Simulation summary

When O replacing N (site 3 of 5) in orthorhombic W4CrN5 [#38] (10% O substitution) is calculated with DFT (PBE), the DOS near EF (about ±0.4 eV) is 0.568 states/eV per atom, the spin polarisation near the Fermi level is 19.90 %, the total magnetization of the cell is 4.196 μB and the maximum local spin moment is 2.031 μB.

We ran DFT (PBE) on As replacing Sn in tetragonal Ag6InSn [#123] (site fraction 1/4) and found that its DOS near EF (about ±0.4 eV) is 0.292 states/eV per atom.

We ran DFT (PBE) on Ir replacing Pt (next to 4 Co and 8 Cu) in tetragonal Co3Pt2Cu3 [#115] (12.5% Ir substitution) and found that its DOS near EF (about ±0.4 eV) is 1.045 states/eV per atom, its spin polarisation near the Fermi level is -63.48 %, its total magnetization of the cell is 25.41 μB and its maximum local spin moment is 1.869 μB.

When O substituting for N (next to 4 Hf, 1 Ti and 1 Zr) in HfZrTiN3 [I4mm] (6.67% O) is calculated with DFT (PBE), the DOS near EF (about ±0.4 eV) is 0.380 states/eV per atom.